DFT results

CH2CH adsorbed on the Ru(10-11) surface by rev-vdW-DF2 => net atoms-in-molecules (AIM) charge of the adsorbate -0.44 e, Δφ on adsorption at 0.93 nm² per adsorbate -0.36 eV, wavenumber of the stiffest harmonic adsorbate mode 3064 1/cm